A surface O atom (bonded to 3 Zr, and to Ga of the adsorbate; 1.0 Å below the adsorbate-free surface's top heavy atom) beside the adsorbed product of the step O-H* + GaMe3 → O-GaMe2* + CH4 on hydroxylated monoclinic ZrO2(-111) surface (4.5 bridging OH/nm²) (coverage 0.75 per nm²) was studied in r2SCAN+rVV10 (remark: the product may have lower forms), where its min. O-Zr bond distance equals 2.17 Å, its distance from O to its farthest bonded Zr neighbor equals 2.39 Å and its O–Ga bond length to the adsorbate equals 2.00 Å.